Computed values

When the amorphous phase of In-Ga-Zn-O with 4:2:3 cation stoichiometry (in the absence of defects) is calculated with r²SCAN (remark: such values missed their lab check; a learned potential made the glass), the mean size of the quadrupole coupling C_Q of ⁶⁷Zn (highest of 6 quenched samples) is 23.9 MHz, the scatter (1σ) of the mean size of the quadrupole coupling C_Q of ⁶⁷Zn (over 6 quenched samples) is 1.8 MHz, the mean size of the quadrupole coupling C_Q of ⁷¹Ga (mean over 6 quenched samples) is 15.4 MHz, the mean size of the quadrupole coupling C_Q of ⁷¹Ga (lowest of 6 quenched samples) is 13.9 MHz, the mean size of the quadrupole coupling C_Q of ⁷¹Ga (highest of 6 quenched samples) is 17.7 MHz and the scatter (1σ) of the mean size of the quadrupole coupling C_Q of ⁷¹Ga (over 6 quenched samples) is 1.3 MHz.
We ran r²SCAN on an O atom (bonded to 1 Ga and 2 Zn; 2.68 Å from the defect) at interstitial H (charge -1; as H on metal; nearest metals Zn at 1.6 Å, Zn at 1.8 Å, Ga at 2.8 Å, Ga at 2.9 Å and Ga at 3.1 Å) in amorphous oxide of Ga and Zn in the atomic ratio 1:2 (remark: such values missed their lab check; a learned potential made the glass; usually not the lowest form at this charge) and found that its NQCC C_Q for ¹⁷O is 5.38 MHz and its EFG asymmetry parameter η is 0.45.
We ran HISS on a-In2O3 with interstitial H (180-atom supercell, sample 4, EF at the CBM, referenced to ½H2) (remark: a learned potential made the glass; not checked against measurements) and found that its formation energy of the energetically most favourable site, charge +1 is -1.47 eV and its lowest formation energy over sites at charge -1, considering only hydride configurations at -1 is 0.05 eV.
We ran r²SCAN on the B-F pair (B(Ga)–F(N)) in wurtzite gallium mononitride (P63mc) (charge 0, C3v symmetry, local vibrational mode: the 5th highest of 5, in a phonon gap) and found that its proportion of the vibrational mode's kinetic energy localised on the fluorine of the defect is 0.54, its proportion of the vibrational mode's kinetic energy localised on the boron of the defect is 0.12, its normalized kinetic energy distribution (KED) weight in the mode for a neighboring N atom 1.62 Å away from the defect's B is 0.05, its fraction of the mode's kinetic energy on an N atom 1.61 Å from the defect's B (larger fraction of 2 such atoms) is 0.05, its proportion of the vibrational mode's kinetic energy carried by an N neighbour 1.61 Å away from the B of the defect (lesser share of 2 such neighbours) is 0.05 and its angle between the c axis and the displacement of the defect F atom is 0 °.
When a Si dangling bond (backed by three Si, a centre of the Pb family) near the interface of SiO2 layer on Si(001) (model no. 3) (0.9 Å into the Si from interface 1, total charge 0, reaction: Si• + H2 → Si-H + H) is calculated with HISS (remark: one path at one site in one model; the released atom ends up bonded, not free; the same calculation in HSE06 missed its lab check), the EIS − E(DB⁰) − E(H2, gas) is 0.09 eV, the ETS − E(DB⁰) − E(H2, gas) is 1.17 eV, the EFS − E(DB⁰) − E(H2, gas) is 0.66 eV and the ΔE(∞), reactants and products each at infinite separation is 1.02 eV.
We ran HSE06 on r2SCAN geometries on cubic SiC (3C, F-43m) with 6.25% of the silicon atoms replaced by tellurium (3.0×10²¹ cm⁻³) (periodically doped with neutral impurities, r2SCAN cell parameters from before doping, excluding SOC) (remark: not checked against measurements) and found that its EF − EC (undoped host with the same number of electrons in jellium) is 1.521 eV.
When an O atom (bonded to 1 In and 2 Ga; 3.26 Å from the defect) at an O vacancy (charge 0; the missing O was bonded to 2 Ga and 1 Zn; nearest metals Ga at 2.3 Å, Zn at 2.7 Å, Ga at 3.1 Å, Ga at 3.2 Å and Zn at 3.5 Å) in non-crystalline InGaZnO4 is calculated with r²SCAN (remark: not checked against measurements; a learned potential made the glass; includes a lasting rearrangement of the glass; with the core hole its sign may differ), the ΔEB(O 1s, initial state) with respect to the pristine-film O average is 0.27 eV and the initial-state contribution to the O 1s binding energy shift, referenced to the same atom with no defect present is 0.35 eV.
When an ordered monolayer of the phosphonic acid C2H7O3P (R-PO(OH)2 → RPO3H* + H*, R = ethyl, H* on a surface anion) on pristine (0001) face of the α polymorph of Al2O3 (molecules packed at 3.41 per nm², 2 to a cell) is calculated with rev-vdW-DF2 (remark: this kind of calculation missed its lab check; protons moved, so the layer isn't quite the equation's product; includes a rearrangement of the surface), the film thickness from the topmost atom of the uncoated substrate to the topmost atom of the monolayer, ignoring hydrogen is 5.3 angstrom.
We ran transition-state theory on r2SCAN+rVV10 on a single H adatom on W(110) (remark: this method missed its lab check on barriers) and found that its adatom hop rate per path along the second-easiest diffusion direction at 25 °C is 2.1e+09 s⁻¹, its adatom hop rate per path along the second-easiest diffusion direction at 100 °C is 1.3e+10 s⁻¹, its adatom hop rate per path along the second-easiest diffusion direction at 250 °C is 9.9e+10 s⁻¹ and its adatom hop rate per path along the second-easiest diffusion direction at 400 °C is 3.2e+11 s⁻¹.
When a Ga atom (with a share of the trapped electrons; neighbours O at 1.84, 1.94 and 1.95 Å; nearest metal Ga at 2.49 Å; 1.6 Å from the defect) at an O vacancy (charge 0; the missing O was bonded to 3 Ga; nearest metals Ga at 1.6 Å, Ga at 1.6 Å, Ga at 1.9 Å, Ga at 3.4 Å and Ga at 3.5 Å) in non-crystalline Ga2O3 is calculated with HSE06 on r2SCAN geometries (remark: such values missed their lab check; a learned potential made the glass; the sign means little, as η is near 1), the ⁷¹Ga quadrupolar coupling constant C_Q is -24.9 MHz and the EFG asymmetry parameter η is 0.93.
When the reaction O(surface) + F2(g) → 2 F(surface) + 1/2 O2(g) on F-substituted m-ZrO2(-111), initially bare, with 3.0 O per nm² removed and 2 F added for each (in-plane supercell area: 1.33 nm2) is calculated with r2SCAN+rVV10 (remark: not checked against measurements), the integral reaction energy at this coverage, averaged from zero coverage is -5.50 eV.
We ran r2SCAN molecular dynamics on the recoil ejection of CH from the surface of 4H-SiC(000-1), with one H on each top C atom (kick along the outward normal to the group CH as a whole, which has 3 C-Si bonds to the surface and whose C lies 1.10 Å below the highest atom, 0.98 nm² cell at 0 K) (remark: not checked against measurements; the threshold for a recoil of one of its atoms alone could be quite different) and found that its recoil ejection threshold is 11.8 eV and its ratio of the recoil energy threshold to the removal energy with atoms held fixed is 1.12.
When S substituting for Si at the coincidence interface of tetragonal WSi2(110) with N-terminated TiN(111) (one solute per 0.71 nm² of interface, lattice-matched at 4:9 surface cells with a 0.2° twist, mismatch strain of 1.2% and 0.4% taken up by TiN) is calculated with r²SCAN (remark: not checked against measurements; an idealized interface, with no sites tried inside the TiN; the fracture surfaces are metastable), the free-surface segregation energy (substitutional, bulk WSi2 reference, solute on the WSi2 fracture face, negative = binding) is -4.44 eV.
We ran ωB97M-V without VV10//ωB97X-D3(BJ) on gaseous Ti(MeCp)Br3 (name: tribromo(methylcyclopentadienyl)titanium) and found that its electric dipole moment is 4.94 D.
We ran transition-state theory on ωB97M-V//r2SCAN+rVV10 on the reaction Ru(tmm)(CO)2* + H2 → Ru(tmm)(CO)(H2)* + CO on AlN(0001), with NH2 on three in four of the top Al atoms and NH3 on the rest, carrying the product of Ru(tmm)(CO)3 → Ru(tmm)(CO)2* + CO (1.00 nm² cell, gas at 10 Pa) (remark: not checked against measurements; the adsorbed and transition states count from slightly different forms of the surface; the polar slab has an unscreened field; the precursor's own reaction is doubtful; the reference surface relaxed to a lower form; with estimated vibrations) and found that its log10 of the rate constant from the adsorbed state in s⁻¹ at 250 °C is -10.4.
When CCHCH2CHCCH2CH2CHO(ads) → CCHCH2CHCCH2CH2CO(ads) + H(ads) on the Ir(111) surface is calculated with harmonic transition-state theory on r2SCAN+rVV10//rev-vdW-DF2 (remark: the same calculation in rev-vdW-DF2 missed its lab check on barriers), the log10(kf/s⁻¹) at 200 °C is 12.9, the log10(kf/s⁻¹) at 300 °C is 13.0, the log10(kf/s⁻¹) at 400 °C is 13.0 and the log10 of the reverse rate coefficient in s⁻¹ per surface site at 300 °C, for unit coverages of the reacting species is 3.5.
When Ta impurity at the bcc-Mo Σ19(116)[1-10] STGB (areal solute density 1/0.61 nm⁻²) is calculated with GGA-PBEsol (remark: the same calculation in r2SCAN missed its lab check), the E_seg,min (from a bulk Mo substitutional site, negative if bound) is -0.25 eV.
When a P atom occupying a Si lattice site in zircon-type ZrSiO4 (energetically preferred configuration in each charge state) is calculated with HSE (remark: not checked against measurements), the ΔE^f (q = +1, EF = Ev, hydrostatic, ΔV/V0 = -1.5%) is -34 meV, the ΔE^f (q = +1, EF = Ev, hydrostatic, ΔV/V0 = +1.5%) is 32 meV, the ΔE_form (-2% biaxial strain, (001) plane, q = +1, EF at VBM) is -1 meV, the ΔE_form (+2% biaxial strain, (001) plane, q = +1, EF at VBM) is -20 meV, the change in defect formation energy at -1% strain under uniaxial stress along [100] for charge state +1, most favorable orientation, Fermi level at the VBM is 2 meV and the change in defect formation energy at +1% strain under uniaxial stress along [100] for charge state +1, most favorable orientation, Fermi level at the VBM is -4 meV.
We ran transition-state theory on r2SCAN+rVV10 on the reaction Si2H6(g) → SiH3* + SiH3* (dissociative adsorption; the two halves go to the two atoms of one dimer) at whichever two nearby dimer atoms give the lowest path (bare Si and bare Si) on clean silicon (001) 2×1 surface under an equibiaxial in-plane strain of +1.5% (2.44 nm² simulation cell) (remark: this method missed its lab check on barriers; a lower path may exist) and found that its log₁₀ of the first-order rate constant for reaction from the adsorbed state, in s⁻¹, at 800 °C is 9.9 and its log₁₀ of the first-order rate constant for reaction from the adsorbed state, in s⁻¹, at 1000 °C is 10.4.
We ran LAK + Boltzmann transport with a constant mean free path on monoclinic La4C5Cl2 (C2/m) (r²SCAN geometry, b < c < a setting) (remark: the same calculation in r2SCAN missed its lab check) and found that its ordinary ⟨RH⟩ (295 K, B → 0, orientation average) is -4.28 ×10⁻¹⁰ m³/C.
When HCOOH(ads) → HCOO(ads) + H(ads) on the Ru(10-11) surface is calculated with rev-vdW-DF2, the breaking O-H bond distance at the TS is 1.33 angstrom, the magnitude of the imaginary frequency at the transition state in the rigid-slab approximation is 1098 cm^-1, the total net Bader charge of the adsorbed species in the TS geometry is -0.35 e and the ZPE difference between transition state and initial state is -0.18 eV.
When the dissociation of adsorbed SiHF3 into adsorbed SiHF2 and adsorbed F on the Ru/Si-terminated (110) surface of CsCl-type RuSi is calculated with harmonic transition-state theory on r2SCAN+rVV10//rev-vdW-DF2 (remark: the same calculation in rev-vdW-DF2 missed its lab check on barriers; the barrier may be too low, as DFT didn't follow the whole path; it probably has a faster way to split; DFT didn't follow the whole path), the log10 of the reverse rate coefficient in s⁻¹ per surface site at 300 °C, for unit coverages of the reacting species is -0.9 and the log₁₀ of the surface reaction probability per collision from the gas phase at 300 °C is -10.3.
We ran LAK on r2SCAN geometries on an O atom (neighbours Ga at 2.00 Å (which has 5 O), In at 2.15 Å (4 O), In at 2.28 Å (6 O), In at 2.41 Å (6 O); 3.18 Å from the defect) at an O vacancy (charge +1; the missing O was bonded to 2 In and 1 Ga; nearest metals In at 1.7 Å, In at 2.1 Å, Ga at 2.1 Å, Ga at 3.2 Å and Zn at 3.4 Å) in amorphous phase of In-Ga-Zn-O with 2:1:2 cation stoichiometry (remark: a learned potential made the glass; it may ionize in a larger cell; this form is never the stable one in HSE06) and found that its s-orbital spin population in the atom's PAW sphere is 0.006 electrons and its spin-up minus spin-down p occupancy of the atom's PAW sphere is 0.066 electrons.
We ran r²SCAN on the C-P pair (C(Si)–P(Si)) in beta-trisilicon tetranitride (charge +1, atom: P with 4 N at 1.55 to 1.69 Å, part of the defect) and found that its ground-state Bader charge of P is 3.45 e.
When the Ge monovacancy in free-standing puckered GeSe monolayer is calculated with r2SCAN+rVV10 (remark: not checked against measurements), the formation energy when neutral (from diamond-structure Ge) is 0.80 eV, the E_f (q = 0, Ge-rich) is 0.80 eV and the E_f (q = 0, Se-rich) is 0.63 eV.
We ran ωB97M-V//ωB97X-D3(BJ) on gaseous TaCl2⁺ (cation of: tantalum dichloride) and found that its spin multiplicity of the lowest electronic state is 3.
When the reaction O-H* + Si2H6 → O-SiH3* + SiH4 (first ligand exchange) on α-cristobalite SiO2(101) surface with a single-silanol density of 4.9 nm⁻² (1.63 nm² simulation cell) is calculated with rev-vdW-DF2//r2SCAN+rVV10 (remark: r2SCAN+rVV10 missed its lab check on barriers; a lower path may exist), the activation barrier relative to the adsorbed state is 1.70 eV, the ETS relative to separated reactants is 1.40 eV, the Ea,rev (from adsorbed products) is 2.55 eV and the overall kinetic barrier for reaction and desorption (largest cumulative climb between any state and a later one) is 1.70 eV.
When a Zn atom (bonded to 4 O; 3.88 Å from the defect) at an O vacancy (charge +2; the missing O was bonded to 1 In and 2 Ga; nearest metals In at 2.2 Å, Ga at 3.0 Å, Ga at 3.0 Å, Zn at 3.1 Å and Ga at 3.4 Å) in amorphous In-Ga-Zn oxide (In:Ga:Zn = 1:1:2) is calculated with r²SCAN (remark: such values missed their lab check; a learned potential made the glass), the ⁶⁷Zn quadrupolar coupling constant C_Q is -24.8 MHz and the EFG asymmetry parameter η is 0.83.
When a stack of MoSe2, MoSe2 and WSe2 (bottom to top) in AbA BaB CbC stacking (stacking order: bottom → top, anions: uppercase, in-plane lattices: strained to match) is calculated with rev-vdW-DF2 (remark: not checked against measurements), the distance between neighboring atomic planes at the interface of layers 1 and 2 from the bottom is 3.164 angstrom and the distance between neighboring atomic planes at the interface of layers 2 and 3 from the bottom is 3.167 angstrom.
When the formation of Zr(N(CH3)2)F3 and SiH3F from ZrF4 and SiH3N(CH3)2 by gas-phase ligand exchange is calculated with collision-limit rate theory on PBE0-D3(BJ)//ωB97X-D3(BJ) (remark: not checked against measurements; no saddle was found, and the real rate may be far lower; a second search found a slower path, over a saddle), the decadic logarithm of an upper limit on the reaction rate constant in cm³ per molecule per second at 100 °C in the high-pressure limit is -12.3, the decadic logarithm of an upper limit on the reaction rate constant in cm³ per molecule per second at 200 °C in the high-pressure limit is -11.7, the decadic logarithm of an upper limit on the reaction rate constant in cm³ per molecule per second at 300 °C in the high-pressure limit is -11.3 and the decadic logarithm of an upper limit on the reaction rate constant in cm³ per molecule per second at 400 °C in the high-pressure limit is -11.0.
We ran PBEsol on r2SCAN+rVV10 geometries on oxygen-deficient Al-doped rutile TiO2 (2 Ti-site Al and 1 O vacancy in 8 f.u.) (lowest arrangement found, (101) film at 0% biaxial strain, space group Cm, the ideal rutile cell's axes) (remark: not checked against measurements) and found that its site-averaged aa component of the O Born effective charge tensor is -2.54 e, its average Born dynamical charge of O along b is -2.54 e and its mean cc component of the Born effective charge tensor of O is -3.02 e.
When gaseous SiI (name: iodosilylidyne radical) is calculated with CCSD(T)//ωB97X-D3(BJ), the adiabatic ionisation energy is 7.18 eV.